DFT results

compound	symmetry	system	method	remark	result
VTi3Si4	Pmmm	-	GGA-PBEsol	-	electronic density of states near the Fermi level (within about 0.2 eV) 0.627 states/eV per atom
cubic FeLaO3	Pm-3m	-	PET-OMat-S (machine-learned potential)	-	lowest zone-centre optic mode frequency (negative when imaginary) -86.05 cm-1
GaPt2Sc	P63/mmc	-	GGA-PBEsol	-	average volume per atom 16.8 Å³/atom
TaZrC	C2/m	-	r2SCAN+SOC	-	electronic density of states near the Fermi level (within about 0.2 eV) 0.527 states/eV per atom
AlGa2PAs2	I-4m2	-	BEEF-vdW	without LO-TO splitting	highest phonon wavenumber at q = 0 (without LO–TO splitting) 376 cm-1
K2Ca2SbBi	P4mm	-	SCAN	doubtful	hole conductivity effective mass (directional harmonic mean) 2.205 m0
BaSrTe2	P4/mmm	-	GLLB-SC	-	theoretical VBM–CBM gap 3.35 eV
Al2In3P2Sb3	R3m	under biaxial strain of +1.5% in the (0001) plane	PBEsol0	-	theoretical VBM–CBM gap 0.98 eV
GaLiSeS	I212121	-	HSE	-	electron band mass 0.30 m0
VAuAl	Cmcm	-	GGA-PBEsol	-	electronic density of states near the Fermi level (within about 0.4 eV) 1.007 states/eV per atom; electron spin polarization in an energy window around E_F 22.21 %; maximum zone-centre phonon frequency ω_max of the modelled cell 329.8 cm-1; maximum atom-resolved spin moment 1.189 μ_B
LiAlSe2	P-4m2	-	rev-vdW-DF2	-	C13 12.31 GPa; C33 18.24 GPa; C44 11.29 GPa; Hill-averaged Poisson ratio 0.211
AgRbSe	P63/mmc	lattice fixed to that of RbAgS	HSE	-	theoretical smallest direct gap 1.131 eV